We ran r2SCAN with HSE06 band edges on an oxygen-on-nitrogen antisite defect in trigonal Sr3P6O6N8 (space group No. 147) (site 6g at 0.03 0.33 0.39, in equilibrium with the phases into which the crystal would decompose) and found that its formation energy with the Fermi level at midgap is 1.58 eV.
We ran r2SCAN with HSE06 band edges on an antimony atom occupying a tin lattice site in orthorhombic Ca2SnO4 (space group No. 55) (in the growth that favours it most) and found that its formation energy with the Fermi level at midgap is -1.02 eV.
When Ru on Ti's site in tetragonal BaTiO3 (space group P4mm) (in the growth that favours it most) is calculated with r2SCAN with HSE06 band edges (remark: By its imaginary polar vibration the perfect crystal would distort at 0 K, and these numbers are for the undistorted form), the formation energy with the Fermi level at midgap is -0.11 eV.
We ran r2SCAN with HSE06 band edges on Ni on Nb's site in NbO(AsO4) (space group P4/n) (in the growth that favours it most) (remark: further charges may be stable) and found that its formation energy with the Fermi level at midgap is 4.02 eV.